Computed values

Within DD-PBE0 on r2SCAN+rVV10 geometries, perovskite BaTiO3 with 6 Sr for Ba and 6 Zr for Ti in 8 formula units (one quasi-random cell, stress-free, space group Cc) (remark: not checked against measurements) is found to have a calculated E_gap of 4.8 eV. Within HSE06 on r2SCAN+rVV10 geometries, polar Pca2₁ HfO2 containing Sc on 12.5% of cation sites together with compensating O-site vacancies on 3.12% of O sites (lattice-matched to the polar phase's (001) plane under -2% biaxial strain, own minimum-energy orientation, cation disorder from a single Hf28Sc4O62 SQS) (remark: not checked against measurements) is found to have a calculated E_gap (counting any defect levels) of 5.4 eV. Within rev-vdW-DF2 with spin-orbit coupling, a bilayer of GaSe-type In2SeTe (Se-In-In-Te from the bottom) in AbbA BccB stacking (stacking notation starts at the bottom, capitals mark anions) (remark: not checked against measurements) is found to have a calculated E_gap of 0.5 eV. Within HSE06 hybrid DFT, polar orthorhombic ZrO2 (space group Pca2_1) with 6.25% of the cations replaced by Sr and 12.5% by Ta (zero external stress, random alloy modelled by one Zr26Ta4Sr2O64 SQS) (remark: not checked against measurements) is found to have a calculated E_gap (counting any defect levels) of 5.2 eV.